Calculated properties

Within r²SCAN, NiMn [R-3m] (remark: without LO-TO splitting) is found to have a top optical phonon of 275 cm-1.
Within r²SCAN, ZnCdMg2Te4 [Pmm2] (+1.12% shear strain between [010] and [100]) is found to have a static permittivity of 9.
AlCuPdBa [R3m] was studied in HSE, where its lowest optical phonon at the zone centre (negative if imaginary) equals 42.27 cm⁻¹.
Within LDA, ScTlGeI6 [P312] (remark: doubtful) is found to have a mean electron mass of 1.81 m_e.
CaC2N2SeS [P-1] was studied in GGA-PBEsol (remark: doubtful: it relaxed to a cell whose proportions differ from the given one's by over 8%), where its hole mass (harmonic mean over directions) equals 1.565 m_e, its shear modulus (Hill average) equals 16.30 GPa, its Young's modulus (Hill average) equals 41.29 GPa, its highest zone-centre vibration of the computed cell equals 2031 cm⁻¹, its energy of mixing from CaC2N2S2 and CaC2N2Se2 in the C2/c structure equals 2.607 meV/atom and its Poisson's ratio (Hill average) equals 0.266.
ScTi2Nb3Mo3Ga3 [Cmm2] was studied in GGA-PBEsol (remark: doubtful: it relaxed to a cell whose proportions differ from the given one's by over 8%), where its bulk modulus equals 162 GPa.
Within r²SCAN, TaTe4 [P4/mcc] (+2.25% shear strain between [110] and [001]) (remark: without LO-TO splitting) is found to have a top optical phonon of 177 cm-1.
Within HSE, W3Ta4 [I4/mmm] is found to have a density of states within about 0.2 eV of the Fermi level of 0.739 states/eV per atom.
Within PET-OMat-S (machine-learned potential), Ta4W5 [P-3m1] is found to have a shear modulus (Hill average) of 80.17 GPa, a Young's modulus (Hill average) of 216.6 GPa, an elastic constant C11 of 345.4 GPa, an elastic constant C12 of 189.0 GPa, an elastic constant C13 of 191.4 GPa and an elastic constant C33 of 348.6 GPa.
Within rVV10, TiZr2Te6 [R-3] (remark: without LO-TO splitting) is found to have a top optical phonon of 218 cm-1.
Within rVV10, WSn2S5Se [P3m1] is found to have a volume of 22 Å³/atom.
WGaBiO6 [P312] was studied in optB86b-vdW, where its hole mass (harmonic mean over directions) equals 0.580 m_e.